Calculated properties

Within PBE, the (010) facet of orthorhombic ordered In0.5Ga0.5N (Pmc21, no. 26) (t_film = 5.8 Å) is found to have a valence band maximum below the vacuum level of 5.22 eV.
The (010) facet of monoclinic ordered GeSe0.5Te0.5 (Cm, no. 8) (t_film = 6.1 Å) was studied in WC, where its valence band maximum below the vacuum level equals 5.10 eV.